DFT results

With DFT (r2SCAN), we obtain for triclinic Ta2Nb5Pd2 [P-1] an elastic constant C44 of 50.0 GPa, an elastic constant C55 of 56.4 GPa, an elastic constant C66 of 50.7 GPa, an elastic constant C14 of -6.4 GPa, an elastic constant C15 of 3.4 GPa and an elastic constant C16 of 3.0 GPa.
With DFT (r2SCAN), we obtain for tetragonal Ba2Zn4In3Sn [P-4m2] an elastic constant C11 of 72.6 GPa, an elastic constant C12 of 28.1 GPa, an elastic constant C13 of 35.7 GPa, an elastic constant C33 of 75.3 GPa, an elastic constant C44 of 20.9 GPa and an elastic constant C66 of 25.6 GPa.
Calculations on monoclinic Sr2YOsO6 [P2_1/c] with DFT (r2SCAN) yield an elastic constant C44 of 68.6 GPa, an elastic constant C55 of 61.0 GPa, an elastic constant C66 of 97.4 GPa, an elastic constant C15 of -3.5 GPa, an elastic constant C25 of 1.4 GPa and an elastic constant C35 of -0.2 GPa.
Calculations on trigonal Ba6Pd2Zn [P-31m] with DFT (r2SCAN) yield an elastic constant C11 of 27.4 GPa, an elastic constant C12 of 11.8 GPa, an elastic constant C13 of 10.3 GPa, an elastic constant C33 of 25.9 GPa, an elastic constant C44 of 7.7 GPa and an elastic constant C15 of -1.0 GPa.
Calculations on SrZn2AlGe [Imm2] with DFT (r2SCAN) yield an elastic constant C11 of 128 GPa, an elastic constant C12 of 31.9 GPa, an elastic constant C13 of 35.3 GPa, an elastic constant C22 of 115 GPa, an elastic constant C23 of 32.2 GPa and an elastic constant C33 of 132 GPa.
With r2SCAN+rVV10, we obtain for Ba3Pt4Sb4 [Immm] an elastic constant C44 of 36.7 GPa, an elastic constant C55 of 15.2 GPa and an elastic constant C66 of 28.1 GPa.
With DFT (r2SCAN), we obtain for La2Pd6Si [Immm] (remark: elastically unstable) an elastic constant C11 of 152 GPa, an elastic constant C12 of 128 GPa, an elastic constant C13 of 90.5 GPa, an elastic constant C22 of 152 GPa, an elastic constant C23 of 96.3 GPa and an elastic constant C33 of 184 GPa.
Calculations on tetragonal CaSn2Bi [P4/mmm] with r2SCAN+rVV10 yield an elastic constant C11 of 65.5 GPa, an elastic constant C12 of 45.5 GPa, an elastic constant C13 of 41.5 GPa, an elastic constant C33 of 61.1 GPa, an elastic constant C44 of 14.9 GPa and an elastic constant C66 of 30.5 GPa.